| Crystal | Space group | System | Theory | Result |
|---|---|---|---|---|
| trigonal TaMo3Se7Te | P3m1, trigonal | - | r²SCAN | DOS within ~0.4 eV of E_F 0.224 states/eV per atom |
| tetragonal CuZnCr4S8 | I-4m2, tetragonal | Cu_Cr[0] defect, 28-atom cell | GGA-PBEsol | DOS within ~0.4 eV of E_F 0.418 states/eV per atom; spin polarization near the Fermi level 65.58 %; total magnetization of the cell 17.08 μB; max. atomic spin moment m_s 2.598 μB |